DFT results

hexagonal TiIrGe (P-6m2) was studied in r2SCAN, where its shear modulus of elasticity equals 82.2 GPa, its Young's modulus E equals 218 GPa, its Poisson's ratio equals 0.32, its ρ equals 11.5 g/cm^3, its incompressibility K equals 202 GPa and its A^U equals 0.85.
orthorhombic Mg2Rh3Sn (Cmmm) was studied in r2SCAN, where its shear modulus of elasticity equals 82.9 GPa, its Young's modulus E equals 210 GPa, its Poisson's ratio equals 0.26, its ρ equals 8.60 g/cm^3, its incompressibility K equals 148 GPa and its A^U equals 0.10.
orthorhombic Ba5Ru2O10 (C2221) was studied in r2SCAN, where its shear modulus of elasticity equals 37.8 GPa, its Young's modulus E equals 98.7 GPa, its Poisson's ratio equals 0.31, its ρ equals 6.29 g/cm^3, its incompressibility K equals 81.6 GPa and its A^U equals 0.42.
Within r2SCAN, tetragonal Y2Ni4Ga3Si (P-4m2) is found to have a shear modulus of elasticity of 45.6 GPa, a Young's modulus E of 122 GPa, a Poisson's ratio of 0.34, a ρ of 6.88 g/cm^3, an incompressibility K of 127 GPa and an A^U of 0.79.